Simulation summary

Within r²SCAN, SrMgAu2In (space group I-4m2) (remark: metallic, and in good metals electrons carry most of the heat) is found to have a K/μ of 3.43, a longitudinal elastic wave velocity (v_l) of 3.21 km s⁻¹, a transverse speed of sound of 1.47 km s⁻¹, a mean sound velocity v_m of 1.66 km s⁻¹, a Debye temperature θ_D of 171 K and a theoretical minimum κ_L of 0.41 W m⁻¹ K⁻¹.
Within r2SCAN+rVV10, CsSn₂Br₅ (space group I4/mcm, tetragonal) is found to have a K/μ of 1.56, a longitudinal elastic wave velocity (v_l) of 2.39 km s⁻¹, a transverse speed of sound of 1.40 km s⁻¹, a mean sound velocity v_m of 1.55 km s⁻¹, a Debye temperature θ_D of 143 K and a theoretical minimum κ_L of 0.28 W m⁻¹ K⁻¹.
Ba2RuIrGe2 (space group P-4m2) was studied in r2SCAN+rVV10 (remark: metallic, and in good metals electrons carry most of the heat), where its K/μ equals 1.43, its longitudinal elastic wave velocity (v_l) equals 2.92 km s⁻¹, its transverse speed of sound equals 1.76 km s⁻¹, its mean sound velocity v_m equals 1.94 km s⁻¹, its Debye temperature θ_D equals 196 K and its theoretical minimum κ_L equals 0.41 W m⁻¹ K⁻¹.
Within r²SCAN, Hf₃Mn₄P₄ (space group Immm, orthorhombic) (remark: metallic, and in good metals electrons carry most of the heat) is found to have a K/μ of 1.44, a longitudinal elastic wave velocity (v_l) of 5.29 km s⁻¹, a transverse speed of sound of 3.18 km s⁻¹, a mean sound velocity v_m of 3.52 km s⁻¹, a Debye temperature θ_D of 432 K and a theoretical minimum κ_L of 1.1 W m⁻¹ K⁻¹.